Calculated properties

Compound, Space group, Case, expt., Method, Remark, Result
Mg2In3CrS8, R-3m, -, -, Boltzmann equation in r2SCAN, -, wave-like tunneling fraction of the lattice thermal conductivity at 300 K from the Boltzmann transport equation with r2SCAN 3.77 %; r2SCAN BTE mode-averaged phonon linewidth normalized by frequency at 300 K 1.52 %
γ-Ca2SiO4, -, -, -, Boltzmann equation in r2SCAN, -, "wave-like tunneling fraction of the lattice thermal conductivity at 300 K from the Boltzmann transport equation with r2SCAN 5.75 %; lattice thermal conductivity anisotropy ratio κ_max/κ_min at 300 K (BTE, r2SCAN) 1.70; lowest principal lattice thermal conductivity at 300 K from the phonon Boltzmann equation with r2SCAN force constants 5.24 W/m-K; r2SCAN BTE mode-averaged phonon linewidth normalized by frequency at 300 K 1.45 %; lattice thermal conductivity (κ_xx + κ_yy + κ_zz)/3 at 300 K in r2SCAN 7.42 W/m-K"
La2O2(SO4), C2/c, -, -, r2SCAN, -, bulk elastic modulus 111 GPa
TmMn6Ge6, P6/mmm, (10-11) surface, -, r2SCAN, -, surface energy per unit area 1.4 J/m2
GaSiO3, C2/c, -, -, r2SCAN+rVV10, -, modulus of elasticity in shear 65 GPa; Young's modulus 168 GPa
CaAl4O7, C2/c, -, -, Boltzmann equation in r2SCAN, -, "wave-like tunneling fraction of the lattice thermal conductivity at 300 K from the Boltzmann transport equation with r2SCAN 6.98 %; lattice thermal conductivity anisotropy ratio κ_max/κ_min at 300 K (BTE, r2SCAN) 1.53; κ_lat along the lowest-conductivity axis (T = 300 K, r²SCAN) 8.03 W/m-K; r2SCAN BTE mode-averaged phonon linewidth normalized by frequency at 300 K 1.18 %; directionally averaged lattice thermal conductivity κ_L at 300 K from the r2SCAN phonon BTE 9.70 W/m-K"
As16S17, P2, -, -, r2SCAN+rVV10, -, theoretical density 3.37 g cm⁻³; energy above the lowest-energy combination of other phases 26 meV/atom; crystal binding energy relative to isolated atoms 3.21 eV atom⁻¹
Ba5Bi2O2, Cc, (100) surface plane, -, r2SCAN+rVV10, may be polar, surface energy per unit area 0.5 J/m2
InTeS, P21/c, -, -, r2SCAN+rVV10, -, frequency of the lowest-lying optical mode -14 cm^-1; highest Γ-point phonon frequency including LO–TO splitting 322 cm^-1
Sc2InO, P63/mmc, "temperature: 300, grain: 20, mass of: In, mass: 60.0", -, "Boltzmann equation in r2SCAN, with In's mass set to 60", -, "mean relative phonon linewidth at 300 K (BTE, r2SCAN, one element's mass changed) 0.72 %; off-diagonal share of the phonon thermal conductivity at 300 K from r2SCAN Boltzmann transport with one atomic species assigned a different mass 0.80 %; four-phonon contribution to the total scattering rate of heat-carrying phonons at 300 K with one element's mass modified (BTE, r2SCAN) 9.0 %; phonon mean free path at 50% cumulative lattice thermal conductivity at 300 K (BTE, r2SCAN, one element's mass changed) 24.6 nm"
Mg2Si, Fm-3m, -, formation enthalpy -63.59 kJ/mol (cubic), rev-vdW-DF2, -, formation energy -0.2 eV atom⁻¹
SrLaBi, I4/mmm, -, -, r2SCAN+rVV10, -, modulus of elasticity in shear 24 GPa; Young's modulus 60 GPa
α-Ga2O3, -, -, -, phonons at Γ and the response to a field (r2SCAN), -, static relative permittivity supplied to AMSET 14.2; effective polar optical phonon energy ħω_po 80 meV
SrMg2P2, P-3m1, -, -, r2SCAN, -, theoretical density 2.83 g cm⁻³; energy above the lowest-energy combination of other phases -126 meV/atom
Pb2P3O10, Cm, element: O, -, r2SCAN, -, average O 1s screening shift 1.45 eV
BaGa2Sb2O7, C2, -, -, r2SCAN+rVV10, -, theoretical density 4.99 g cm⁻³; energy above the lowest-energy combination of other phases 37 meV/atom; crystal binding energy relative to isolated atoms 4.87 eV atom⁻¹